Calculated properties

At the transition-state theory on r2SCAN+rVV10 level, a single cobalt adatom on Cu(111) whose surface layer is a quarter Sb (remark: not checked against measurements; a lower route may have been missed; the added element's arrangement is assumed; the prefactor is assumed, and may be tenfold off) shows a rate per path of exchange with a surface atom (25 °C) of 0.17 s⁻¹, a rate per path of exchange with a surface atom (100 °C) of 74 s⁻¹, a rate per path of exchange with a surface atom (250 °C) of 75000 s⁻¹ and a rate per path of exchange with a surface atom (400 °C) of 3.5e+06 s⁻¹.